Computed values

In-Ga-O in the amorphous phase (In:Ga at. ratio 1:2), O atom (bonded to 3 Ga; 3.95 Å from the defect) at interstitial H (charge +1; as a hydroxyl; nearest metals Ga at 2.6 Å, Ga at 2.6 Å, Ga at 2.7 Å, Ga at 3.1 Å and In at 3.3 Å) by r²SCAN (remark: such values missed their lab check; a learned potential made the glass; includes a lasting rearrangement of the glass) → ¹⁷O quadrupolar coupling constant C_Q 5.86 MHz, quadrupolar asymmetry parameter η_Q 0.10